## orthorhombic Ba3Mg2Sn3 (Cmcm), (010)-oriented surface, terminated at a different atomic plane
DFT-r2SCAN results
work function φ: 1.84 eV

## Cu6Sn5 (C2/c), (510) surface
RPBE results
work function φ: 4.23 eV

## orthorhombic Ti2MnAl (Pmma), (101)-oriented surface, treated as non-magnetic
DFT-r2SCAN results
work function φ: 3.85 eV

## tetragonal Ca2Sn5Te8 (P4/mmm), (001)-oriented surface
DFT-r2SCAN results
work function φ: 5.12 eV

## monoclinic Y6RhSe5 (C2/m), (10-1)-oriented surface
DFT-r2SCAN results
work function φ: 2.90 eV

## HfPd2 (I4/mmm), (112) surface
DFT-r2SCAN results
work function φ: 3.99 eV

## Ni5PtZn2 (I4/mmm), (100) surface
r2SCAN+rVV10 results
work function φ: 4.60 eV

## BeSi4Te (P3m1), (11-20) surface
r2SCAN+rVV10 results
work function φ: 4.39 eV